Computed values

When LaLi₂NaP₂ [P3̄m1, No. 164] is calculated with r2SCAN meta-GGA, the calculated smallest direct gap is 1.487 eV.
When Rb₆Fr₂TeSe₃ [Fmm2, No. 42] is calculated with r2SCAN meta-GGA, the density is 3.798 g/cm³, the mean distance to the nearest neighbour is 3.563 Å, the lattice constant a is 11.78 Å, the lattice constant b is 11.80 Å, the lattice constant c is 16.65 Å and the mean distance from Te to its 8 nearest neighbours is 3.706 Å.
When Ga₄Sb₃P [P4̄3m, No. 215] (-4.5% [111] uniaxial strain) is calculated with WC, the calculated band gap is 0.00 eV.
We ran r2SCAN meta-GGA on Sn₂Ge₂SSe₃ [R3m, No. 160] (+1.5% [112̄0] uniaxial strain, lateral dimensions fixed) and found that its mean distance to the nearest neighbour is 2.702 Å, its shortest distance from Sn to its first shell of neighbours is 2.697 Å and its longest distance from Sn to its first shell of neighbours is 3.357 Å.